Simulation summary

Q: What does LDA give for FeSb2O6 (P42/mnm, No. 136)?
A: The density of states N(E) averaged over approximately EF ± 0.4 eV is 0.324 states/eV per atom, the spin polarisation in the vicinity of the Fermi level is -89.07 % and the largest single-site spin moment (m_max) is 3.632 μB.